Compound & Space group & Case & Theory & Remark & Result \\
\hline
a-In-Ga-O (cation ratio In:Ga = 1:5) & - & O atom (bonded to 3 Ga; 3.79 Å from the defect) at interstitial H (charge +1; as a hydroxyl; nearest metals Ga at 2.4 Å, Ga at 2.5 Å, In at 2.5 Å, Ga at 2.8 Å and Ga at 2.9 Å) & HSE06 on r2SCAN geometries & such values missed their lab check; a learned potential made the glass & ¹⁷O quadrupole coupling constant (C_Q) 6.33 MHz \\
surface-hydroxylated m-HfO₂(001) (7.6 OH_br/nm²) & - & surface Hf atom (bonded to 6 O, and to Cl of the adsorbate; 1.1 Å below the adsorbate-free surface's top heavy atom) beside the adsorbed product of the step O-H* + HfCl4 → O-HfCl3* + HCl, adsorbed at an areal density of 0.95/nm² & r2SCAN ΔSCF on r2SCAN+rVV10 geometries & its lab check passed, but had no case like this; its calibration, in a metal, may not carry over; the product may have lower forms; less sure for a transition metal in a compound & EB(Hf 4f7/2) (adsorbate-free surface E_vac = 0, calibrated to one experimental line) 21.36 eV \\
amorphous SiO₂ with 4.1×10¹⁴ OH/cm² & - & reaction [C2H3O2]* + RuCp2 → C5H5* + [C2H3O2]Ru(C5H5) (RuCp2 = bis(cyclopentadienyl)ruthenium) at a full inhibitor layer of acetic acid (bound by AcOH + OH* → C2H3O2* + H2O; 3.4 per nm²), surface cell area 1.45 nm², p = 10 Pa & transition-state theory on ωB97M-V//r2SCAN+rVV10 & not checked against measurements; from a constrained structure, not a true saddle; one patch of a glass that a learned potential made; the separated products may be too high; the slab has a lower form; with estimated vibrations & log10 of the site-normalised net rate (s⁻¹) at 150 °C, parallel reactions not considered -41.1; log10 of the site-normalised net rate (s⁻¹) at 250 °C, parallel reactions not considered -33.4; log10 of the site-normalised net rate (s⁻¹) at 350 °C, parallel reactions not considered -28.1 \\
vapor-phase conversion of IrF₆ and TiCl₄ into IrClF₅ and TiCl₃F by exchange of ligands & - & - & ωB97M-V//ωB97X-D3(BJ) & not checked against measurements; strong spin-orbit coupling is left out & molar reaction enthalpy ΔrH at T = 298 K -57.1 kJ/mol; reaction free energy ΔG at 100 °C and 1 bar -67.7 kJ/mol; reaction free energy ΔG at 200 °C and 1 bar -70.7 kJ/mol; reaction free energy ΔG at 300 °C and 1 bar -73.7 kJ/mol; reaction free energy ΔG at 400 °C and 1 bar -76.7 kJ/mol \\
a-In-Zn-O (cation ratio In:Zn = 5:1) & - & O atom (bonded to 4 In at 2.16 to 2.32 Å) (the higher in coupling of 2 such), pristine, quenched model 2 & r2SCAN with semicore states & such values missed their lab check; a learned potential made the glass & ¹⁷O quadrupole coupling constant (C_Q) -1.55 MHz \\
the reaction SiFI3* → SiFI2* + I* on Ni/Si-terminated NiSi(111) & - & - & optB88-vdW//rev-vdW-DF2 & not checked against measurements & reaction energy at infinite separation of the adsorbed species -1.71 eV \\
amorphous InGaZnO4 (cooled at 270 K/ps) & - & In atom (neighbours O at 2.06, 2.07, 2.14, 2.14 and 2.20 Å; nearest metal Zn at 2.94 Å; 4.93 Å from the defect) at an O vacancy (charge +1; the missing O was bonded to 1 In and 3 Zn; nearest metals In at 1.8 Å, Zn at 2.2 Å, Zn at 2.4 Å, Zn at 2.5 Å and Ga at 3.5 Å) & LAK on r2SCAN geometries & a learned potential made the glass; it may ionize in a larger cell; this form is never the stable one in HSE06 & s-projected atomic spin population (PAW sphere) 0.003 electrons; np↑ − np↓ within the atomic PAW sphere 0.001 electrons; atomic d spin population ρd within the PAW radius 0.001 electrons \\
Pd7P3 & R-3 & r2SCAN structure & r2SCAN with spin–orbit coupling + Boltzmann transport with a constant mean free path & not checked against measurements & orbital MR (B ⊥ I, Bλ = 100 T nm, three-axis average) 2.7 %; orbital MR (B ⊥ I, Bλ = 1000 T nm, three-axis average) 66 %; relative resistivity change from orbital motion in a longitudinal magnetic field, averaged over three axes at Bℓ = 100 T nm 1.5 %; relative resistivity change from orbital motion in a longitudinal magnetic field, averaged over three axes at Bℓ = 1000 T nm 29 % \\
the reaction Al(CH3CH(CH2)CH3)2(N(CH3)2)* → Al(CH3CH(CH2)CH3)2* + N(CH3)2* on Al/Sc-terminated Al3Sc(111) & - & - & optB88-vdW//rev-vdW-DF2 & the same calculation in rev-vdW-DF2 missed its lab check & activation energy (Ea) relative to the adsorbed reactant state 0.70 eV; TS energy vs. gas-phase reactant -1.41 eV \\
rutile tin dioxide & P4₂/mnm & vacancy–Al defect pair (V(O)–Al(Sn)), defect charge of +1 & DFT-r2SCAN & such values missed their lab check, which had only other elements & average initial-state Sn 3d core-level shift (CLS, binding-energy scale) from pristine bulk for 2 atoms in the shell 3.2 Å from the defect center, lower in value of the shell's 2 environments 0.32 eV; mean Sn 3d BE shift vs. defect-free bulk in the initial-state approximation (2 atoms 3.2 Å from the defect centre, higher-valued of 2 groups at this distance) 0.97 eV \\
cubic intermetallic LaMg₃ & Fm3̄m & r2SCAN-relaxed structure & r2SCAN with spin–orbit coupling & - & vF (Fermi-surface average) 6.12 ×10⁵ m/s \\
AlN(101̄0) surface with each top-layer Al capped by one NH₂ and each top-layer N by one H & - & band of the rock of CH2 bonded to C and N (mixed with the rock of CH3 bonded to C; rock of CH3 bonded to N; the higher in wavenumber of 2 such; one mode per cell) at the reacting site after the step N-H* + Hf(NEtMe)4 → N-Hf(NEtMe)3* + HNEtMe, 0.9 nm² supercell & rev-vdW-DF2 & not checked against measurements; the product may have lower forms & IR band intensity per simulation cell (electric field along the surface normal) 3.7 km/mol \\
HNEtMe adsorbed on bare cubic TaN(100), distorted & - & associative (non-dissociative) adsorption at 0.65 nm⁻² & r2SCAN+rVV10 & this method missed its lab check; the thin slab distorts; the surface is metastable, as it has a lower form & adsorption energy (negative if bound) -1.60 eV \\
AlMe3 adsorbed on bare rutile TiO2(110) & - & coverage 0.87 per nm², reacted: split into AlCH3 (on O) and C2H6 (unbound), 2 Al-C bonds opened and 1 C-C bond formed & r2SCAN+rVV10 & not checked against measurements; depends on the slab's thickness; counts from the monomer, though the vapour can be largely dimers; other products may be lower & E_ads for reactive adsorption from the gas phase (negative if exothermic) -3.46 eV \\
gas-phase reaction NiCl2(OMe2) → NiCl2 + Me2O & - & - & CCSD(T)//PBE0-D3(BJ) & the program warned about an electronic state & enthalpy of bond dissociation at 298 K 109.2 kJ/mol \\
monoclinic (P21/c) HfO2 with Al on 6.25% of the cation sites and compensating vacancies on 1.56% of the O sites, with the dopants filling adjacent cation planes in turn, normal to the polar phase's b axis & - & stress-free, Hf30Al2O63 cell & r2SCAN+rVV10 & - & density 9.768 g/cm^3; effective infrared-active mode frequency 338 cm⁻¹ \\
CH₃N* dissociation to CH₂N* + H* on the CoSi(100) surface exposing both Co and Si & - & - & RPBE//rev-vdW-DF2 & not checked against measurements & reaction energy at infinite separation of the adsorbed species 0.49 eV \\
P on S's site in free-standing monolayer 2H-MoS2 & - & - & r2SCAN+rVV10 & a lower bound, as the guest's own compounds aren't counted; not checked against measurements & E_f (q = 0), Mo-rich, μ_P from black P 0.69 eV; E_f (q = 0), S-rich, μ_P from black P 2.07 eV \\
Si₀.₅Ge₀.₅(100) 2×1 with a single Cl bonded to each dimer atom & - & etch step (*Ge)(*Si)SiCl2 + Cl(g) → (*Si)SiCl3 + *Ge• (Cl• breaking the Si-Ge back bond, from the Si side; once the site has reacted with 1 Cl2), surface unit cell of 1.22 nm² & rev-vdW-DF2//r2SCAN+rVV10 & r2SCAN+rVV10 missed its lab check on barriers; includes the strain of a crowded layer; its electronic state is in doubt; one random arrangement of the alloy; semilocal DFT tends to lower or remove radicals' barriers; the saddle covers only a later part of the step & activation energy from the initial state 0.00 eV; effective activation energy Ea,eff (largest uphill climb from any state to a later one) 0.00 eV \\
single Al atom on suspended 1H-MoS₂ monolayer with a 21.8° 5-7 tilt grain boundary having Mo-Mo bonds & - & - & HSE06+rVV10 on r2SCAN+rVV10 geometries & not checked against measurements; the top is a crossing of two electronic states; a trap on the path costs more to leave; assumes that the spin changes freely; leaving the opening costs more; this method shows no barrier at that structure & trans-sheet penetration energy barrier measured from the as-landed position -0.04 eV \\
antipolar orthorhombic (Pbca) ZrO2 with Y on 6.25% of the cation sites and compensating vacancies on 1.56% of the O sites & - & clamped to the polar phase's (001) plane at +2% biaxial strain, in its own lowest orientation, one quasi-random Zr30Y2O63 cell & DFT (LDA) & not checked against measurements & relative energy (polar Pca2_1 film = 0) -19.7 meV per formula unit \\
parallel bilayer of CdBr2 on InSe midway between AbbA BcA and AbbA CaB stacking & - & stacking notation starts at the bottom, capitals mark anions, common in-plane lattice imposed on the layers & rev-vdW-DF2 & not checked against measurements; sensitive to the choice of valence shells & ΔE_stack (reference: AbbA BcA) 15.33 meV per unit cell; interlayer spacing d (between the facing atomic planes) 3.240 angstrom \\
Ti2N & P42/mnm & Ni on N's site & RPBE on r2SCAN geometries & not checked against measurements & solution energy of Ni relative to bulk Ni and N₂ 5.42 eV \\
the reaction MoNF* + H* → MoN* + HF* on Mo/N-terminated β-Mo2N(001) & - & - & rev-vdW-DF2 & this method missed its lab check; the saddle is only one stage's, and another may be higher; DFT didn't follow the whole path & reaction barrier referenced to the separately adsorbed reactants 2.18 eV \\